Computed values

[r2SCAN-L] intermetallic ThNiAl [No. 157], Ge_{Al} defect, 1 in 9 (remark: doubtful: it includes the strain energy of another functional's geometry): substitution energy = -0.10 eV